First-principles data

compound, system, functional, remark, result
bare W(110), "reaction Hf(NMe2)4 → C8H23HfN4* + H* (by C-H scission; Hf(NMe2)4 = tetrakis(dimethylamido)hafnium) at a full inhibitor layer of CF3COOH (bound by CF3COOH → C2OF3* + O* + ½ H2; 3.4 per nm²), less one molecule per cell,, 1.48 nm² cell, gas at 10 Pa", transition-state theory on rev-vdW-DF2//r2SCAN+rVV10, "not checked against measurements; a product has no bond to the surface, and might desorb; with estimated vibrations", "log k_b (base 10, backward reaction, s⁻¹) at 250 °C 6.9"
bare Mo(110), "reaction MoO2Cl2 → MoO2Cl2* (between the inhibitors) at a full inhibitor layer of trimethoxy(propyl)silane (bound by Si(nPr)(OMe)3 → SiC5H13O2* + CH2O* + ½ H2; 2.0 per nm²), 1.54 nm² cell, gas at 10 Pa", transition-state theory on rev-vdW-DF2//r2SCAN+rVV10, "not checked against measurements; from a constrained structure, not a true saddle; the top may be a constrained point on the way into the layer; with estimated vibrations", "log k_b (base 10, backward reaction, s⁻¹) at 400 °C -7.8; decadic logarithm of the reaction probability per incident molecule at 400 °C -0.5"
pristine TiN(100), "reaction RuO4 → RuO3* + O* at a full inhibitor layer of trimethoxy(propyl)silane (bound by Si(nPr)(OMe)3 → SiC5H13O2* + CH3O*; 1.7 per nm²), less one molecule per cell,, 1.78 nm² supercell, gas pressure 10 Pa", transition-state theory on rev-vdW-DF2//r2SCAN+rVV10, "not checked against measurements; from a constrained structure, not a true saddle; other bonds change too; with estimated vibrations", "log k_b (base 10, backward reaction, s⁻¹) at 250 °C 4.8"
bare Ru(0001), "reaction RuO4 → RuO3* + O* at a full inhibitor layer of trimethylamine (bound by NMe3 → C3H8N* + ½ H2; 3.2 per nm²), 1.57 nm² cell, gas at 10 Pa", transition-state theory on r2SCAN+rVV10, "not checked against measurements; from a constrained structure, not a true saddle; with estimated vibrations", "log k_b (base 10, backward reaction, s⁻¹) at 250 °C 9.2; decadic logarithm of the reaction probability per incident molecule at 250 °C 0.0"
amorphous HfO2 with 6.7×10¹⁴ OH/cm², "reaction O-H* + Hf(NMe2)4 → O-Hf(NMe2)3* + HNMe2 (Hf(NMe2)4 = tetrakis(dimethylamido)hafnium) at a full inhibitor layer of butylphosphonic acid (bound by BuPO3H2 + OH* → PC4H10O3* + H2O; 3.3 per nm²), less one molecule per cell,, 1.19 nm² supercell, gas pressure 10 Pa", transition-state theory on rev-vdW-DF2//r2SCAN+rVV10, not checked against measurements; one patch of a glass that a learned potential made; other bonds change too; with estimated vibrations, "log k_b (base 10, backward reaction, s⁻¹) at 250 °C -0.1"
amorphous SiO2 with 4.1×10¹⁴ OH/cm², "reaction OH* + imidazole → N2C3H3* + H2O, 1.45 nm² supercell, gas pressure 10 Pa", transition-state theory on optB88-vdW//r2SCAN+rVV10, r2SCAN+rVV10 missed its lab check on sticking probabilities; one patch of a glass that a learned potential made; the reference surface relaxed to a lower form; the slab has a lower form, "log k_b (base 10, backward reaction, s⁻¹) at 250 °C 8.9; decadic logarithm of the reaction probability per incident molecule at 250 °C -12.2"
amorphous Al2O3 with 7.2×10¹⁴ OH/cm², "reaction O-H* + HfCp2Me2 → O-Hf(C5H5)2Me* + CH4 (HfCp2Me2 = bis(cyclopentadienyl)dimethylhafnium), 1.11 nm² supercell, gas pressure 10 Pa", transition-state theory on optB88-vdW//r2SCAN+rVV10, r2SCAN+rVV10 missed its lab check on sticking probabilities; one patch of a glass that a learned potential made; the slab has a lower form, "log k_b (base 10, backward reaction, s⁻¹) at 250 °C -8.5; decadic logarithm of the reaction probability per incident molecule at 250 °C 0.0"